## Sn2Pb3Si3 (Cmm2, #35), +1% biaxial strain in the (001) plane, other dimensions held
r2SCAN meta-GGA results
DOS near E_F (about ±0.2 eV): 0.119 states/eV per atom
ΔE vs. the undeformed cell: 1.948 meV/atom
average in-plane stress (σ_xx + σ_yy)/2 (tensile > 0): 0.988 GPa

## SnGeSi (P-3m1, #164), +5.4% shear strain between [11-20] and [1-100]
vdW-DF3-opt2 results
DOS near E_F (about ±0.2 eV): 0.064 states/eV per atom

## Zr2TaSiC4 (P3m1, #156), +1.5% biaxial strain in the (11-20) plane
HSE06 hybrid DFT results
DOS near E_F (about ±0.2 eV): 0.368 states/eV per atom
ΔE vs. the undeformed cell: 5.862 meV/atom
average in-plane stress (σ_xx + σ_yy)/2 (tensile > 0): 4.510 GPa

## NiCu4 (I4/m, #87), -1.2% biaxial strain in the (001) plane
DFT (PBEsol) results
DOS near E_F (about ±0.2 eV): 0.425 states/eV per atom
ΔE vs. the undeformed cell: 1.689 meV/atom
average in-plane stress (σ_xx + σ_yy)/2 (tensile > 0): -2.209 GPa

## YPdAs (P63mc, #186)
DFT-LDA results
DOS near E_F (about ±0.2 eV): 0.167 states/eV per atom

## Nb3W (Pm-3n), +2.25% shear strain between [001] and [110]
HSE06 hybrid DFT results
DOS near E_F (about ±0.2 eV): 0.987 states/eV per atom
ΔE vs. the undeformed cell: -1.783 meV/atom
shearing stress (τ): -1.018 GPa

## Au3Cu (Pm-3m, #221), +1% biaxial strain in the (110) plane
SCAN results
remark: doubtful: the k-mesh, or the interpolation on it, may be too coarse
DOS near E_F (about ±0.2 eV): 0.317 states/eV per atom
average Fermi velocity: 8.595 10⁵ m/s

## Au2PSe4 (I-42m)
r2SCAN+rVV10+SOC results
DOS near E_F (about ±0.2 eV): 0.650 states/eV per atom